Calculations on Cs2Ag2ZrTe4 (C222) (element: H) with HSE06+D3 yield an average binding energy per H atom in the voids of -0.13 eV, a relative volume change on filling with hydrogen of 12.4 % and a theoretical E_g after H filling of 2.51 eV.